DFT results

| formula | symmetry | system | method | remark | surface energy [J/m²] |
|---|---|---|---|---|---|
| WSbI | #186 | (0001)-oriented surface | r²SCAN+rVV10 | may be polar | 0.39 |
| Al<sub>4</sub>Mn<sub>3</sub>Ge<sub>2</sub> | #5 | (20-1)-oriented surface | r2SCAN meta-GGA | perhaps lowered by a distortion | 1.17 |
| V2Mn5Co2Ga3 | Immm | (101) surface | r2SCAN meta-GGA | - | 2.03 |
| NiCoP<sub>6</sub> | #12 | (10-1)-oriented surface, nonmagnetic calculation | r2SCAN meta-GGA | - | 1.04 |
| NiGe | #191 | (0001)-oriented surface, nonmagnetic calculation | r2SCAN meta-GGA | - | 0.87 |
| Ti<sub>3</sub>Zr | #191 | (40-41)-oriented surface | r2SCAN meta-GGA | - | 1.87 |
| Zn3V2O8 | R-3m | (0001) surface | r2SCAN meta-GGA | - | 0.68 |
| Ta4CN | C2/m | (111) surface | r2SCAN meta-GGA | - | 2.30 |